(110)-oriented Pd4Cu surface (I4/mmm, no. 139), 7.7 Å slab by r2SCAN+D3(BJ) => electron work function 5.06 eV
Cu2CdSiS4 (Pmn21), V substituting for Cd, 1 in 4 by PET-OMat-S (machine-learned potential) => energy of substitution 0.62 eV
(100)-oriented FeCoPt4Ni2 surface (I4/mmm, no. 139), 3.8 Å slab by PBEsol => avg. NN distance r_NN 2.511 Å, vertical distance between the film's topmost and bottommost nuclei 1.911 Å, shortest nearest-neighbor distance 2.498 Å
ordered InP0.75Sb0.25 (R3m, no. 160) by HISS => computed max. energy gap near E_F 0.220 eV, computed energy of the lowest unoccupied state relative to the highest occupied state 0.220 eV